## ordered In₀.₆Ga₀.₂Al₀.₂P₀.₄As₀.₆ (space group Cm, No. 8)
r2SCAN+D3(BJ) results
remark: doubtful: it includes the strain energy of another functional's geometry
ΔE_mix vs. Cm In₄AlP₂As₃ and Cm Ga₄AlP₂As₃: 8.031 meV per atom